crystal  space group  system  functional  remark  result
Si₂N₂O  Cmc2₁  sinoite structure, axes c < b < a, uniaxial tension along [001], other stresses relaxed  HSE06 on r2SCAN geometries  the same calculation in r2SCAN missed its lab check  ideal tensile strength (ITS) estimate at the critical strain from r2SCAN 50.2 GPa
W  Im-3m  ordered alloy with In on 1 of 16 W sites, W₁₅In (Pm-3m), neutral cell, [100] uniaxial tension with lateral and shear stresses relaxed  PBEsol  not checked against measurements; earlier instabilities weren't tested  ideal tensile strength σ_ideal at the first Cauchy stress maximum 22.3 GPa; engineering tensile strain at peak stress 12.5 %; relative change in theoretical tensile strength σ_th vs. the pure host -25.1 %
Zr substituting for Al at the Σ5 (210)[001] symmetric tilt grain boundary in CsCl-type NiAl  -  one Zr atom per 0.37 nm² of boundary, pulled along its normal at 0 K with the lateral lattice held, 88-site bicrystal 5.7 Å across at its narrowest with boundaries 14 Å apart  PBEsol  not checked against measurements; usually a few % past an instability  σ_ideal (peak normal tensile stress) 19.6 GPa
interstitial O at the Σ5 (310)[001] symmetric tilt grain boundary in fcc Cu  -  40-site bicrystal (narrowest width 3.6 Å, GBs 12 Å apart) with one O per 0.20 nm² of GB, stretched normal to the GB plane at 0 K with the lateral cell vectors frozen  r2SCAN  not checked against measurements; a rearranged structure's, as it gave way in part first, so it may depend much on the loading steps; usually a few % past an instability  σ_ideal (peak normal tensile stress) 12.2 GPa